DFT results

Compound; Space group; Functional; Lowest optical phonon at the zone centre (negative if imaginary) [cm⁻¹]
tetragonal MnAgZn; P4/nmm, tetragonal; PET-OMat-S (machine-learned potential); 77.19
rhombohedral IrCo3Ni; R3m, rhombohedral; MACE-MPA-0 (machine-learned potential); 69.60